Calculated properties

compound & theory & W$_{sep}$ [J m⁻²] & shortest interatomic distance across the interface [Å] & contact potential [eV] \\
\hline
PtCoO$_{2}$(0001) [R$\bar{3}$m] on an YPd$_{3}$(111) [Pm$\bar{3}$m] substrate & r2SCAN+rVV10 & 4.89 & 2.77 & 0.88 \\